Computed values

[r²SCAN] KRh₃O₆ [#176]: density ρ = 4.77 g/cm3, formation energy ΔE_cp relative to the most competing phases = 63 meV per atom, energy of cohesion = 4.50 eV atom⁻¹, density of states at the Fermi level = 0.77 per eV per atom
[r²SCAN] AcGaThN₂ [#11]: surface energy of the most stable facet and termination = 0.27 J/m^2, work function Φ for the most stable facet and termination = 2.67 eV
[HSE06] Sr₄Ce₄O₁₁(O₂) [#6]: computed direct gap E_g^dir = 4.06 eV, bandgap calculated with spin–orbit coupling (SOC) = 3.89 eV
[r2SCAN+U] Na₄Mn₁₁O₂₄ [#12] (remark: the magnetic order is undecided): site magnetic moment (max.) = 2.70 μ_B, volume magnetization μ_0M = 0.80 T, min(E_non-FM) − E_FM = 0.0 meV per magnetic atom
[r²SCAN] VSb₂ [#58], without spin polarization: density ρ = 7.26 g/cm3, energy of cohesion = 3.17 eV atom⁻¹, density of states at the Fermi level = 0.826 per eV per atom
[r2SCAN+rVV10] wurtzite CdS [#186]: magnetic moment = 0.00 Bohr magnetons per atom
[r²SCAN] Ti₂RuAu₂ [#139]: computed band gap = 0.00 eV
[r²SCAN] Mn₇Ni₁₇Sn₈ [#225]: site magnetic moment (max.) = 3.84 μ_B, volume magnetization μ_0M = 0.86 T, magnitude of the spin polarization at the Fermi level = 37 %, min(E_non-FM) − E_FM = 26 meV per magnetic atom
[PBEsol] Ni₃GaSi₅ [#44], interstitial hydrogen: binding energy for single-H insertion = -1.25 eV, relaxation volume of one H interstitial = 4.0 Å³, total magnetic moment of the cell with one extra H atom relative to the pristine cell = 0.00 μ_B
[r²SCAN] Li₂MgGeSe₄ [#82]: enthalpy of formation = -1.06 eV atom⁻¹
[r²SCAN] BeGaAlO4 [R-3]: cell volume per atom = 10.7 Å³ per atom
[r2SCAN+rVV10] Hg₄Zn₃BeSe₈ [#81]: bulk modulus B = 62 GPa
[the study of adsorption in HSE06+D4 (starting from r2SCAN's structures)] Bi2WO6 [P212121], (101) surface, slab: large: E_ads of OH (HSE06+D4) = 1.40 eV
[r2SCAN+rVV10] NaTeO₃F [#14]: magnetic moment = 0.00 Bohr magnetons per atom
[r²SCAN] LiSiAsTe [#29]: magnetic moment = 0.00 Bohr magnetons per atom
[HSE06+D3] ZnAlSbSe [R3m]: computed band gap = 1.02 eV